Calculated properties

With r2SCAN, we obtain for a free-standing 0.84 nm thick (10-10) film of MoP (molybdenum phosphide) (space group P-6m2) (6 atomic layers, unlike faces with the top one P-terminated, with 9.7 F atoms/nm² adsorbed in an ordered layer on the top face) (remark: not checked against measurements) an energy of adsorption per fluorine atom from 1/2 F2, negative when bound, neglecting zero-point vibrations of -3.36 eV. Calculations on a free-standing 0.8 nm thick (110) film of CoAl (cobalt aluminide) (space group Pm-3m) (4 atomic layers, with 8.9 F atoms/nm² adsorbed in an ordered layer on the top face) with r2SCAN on rescaled PBEsol geometries (remark: not checked against measurements) yield an energy of adsorption per fluorine atom from 1/2 F2, negative when bound, neglecting zero-point vibrations of -3.90 eV. Calculations on a free-standing 0.66 nm thick (111) film of Rh (rhodium) (space group Fm-3m) (3 atomic layers, with 8 F atoms/nm² adsorbed in an ordered layer on the top face) with RPBE on rescaled r2SCAN geometries (remark: not checked against measurements) yield an energy of adsorption per fluorine atom from 1/2 F2, negative when bound, neglecting zero-point vibrations of -2.20 eV. With r2SCAN, we obtain for a free-standing 0.63 nm thick (110) film of RhAl (rhodium aluminide) (space group Pm-3m) (3 atomic layers, with 8 F atoms/nm² adsorbed in an ordered layer on the top face) (remark: not checked against measurements) an energy of adsorption per fluorine atom from 1/2 F2, negative when bound, neglecting zero-point vibrations of -3.74 eV. With RPBE on rescaled r2SCAN geometries, we obtain for a free-standing 0.75 nm thick (110) film of CoSi2 (cobalt disilicide) (space group Fm-3m) (4 atomic layers, with 5 F atoms/nm² adsorbed in an ordered layer on the top face) (remark: not checked against measurements) an energy of adsorption per fluorine atom from 1/2 F2, negative when bound, neglecting zero-point vibrations of -3.51 eV.